Calculated properties

ordered ZnSe0.25S0.75 in P-43m was studied in AM05, where its energy of mixing from ZnSe and ZnS in the F-43m structure equals 8.475 meV/atom. Zn4Se3S in P-43m was studied in AM05, where its energy of mixing from ZnSe and ZnS in the F-43m structure equals 7.065 meV/atom.